r2SCAN ΔSCF on r2SCAN+rVV10 geometries gives a Mg atom (in C5H5Mg; bonded to 5 C, and to Ge of the surface) of the adsorbed product of the step Ge-H* + MgCp2 → Ge-Mg(C5H5)* + CpH on dimerized Ge(100) (2×1) with a monolayer of H, one on each dimer atom (coverage 0.78 per nm²) (remark: not checked against measurements; the product may have lower forms) a core-level Mg 2p3/2 binding-energy shift relative to Mg bonded to 10 C in gaseous MgCp2 of -1.30 eV, an initial-state part of the Mg 2p3/2 shift (relative to Mg bonded to 10 C in gaseous MgCp2) of 0.80 eV and a final-state (screening) part of the Mg 2p3/2 shift (relative to Mg bonded to 10 C in gaseous MgCp2) of -2.10 eV.